First-principles data

With r2SCAN meta-GGA, we obtain for Ti6FeSn2 in P-62m a net magnetization of 0.0 Bohr magnetons per atom. Calculations on Mo4CrSi3 in I4/mcm with r2SCAN meta-GGA yield a net magnetization of 0.0 Bohr magnetons per atom.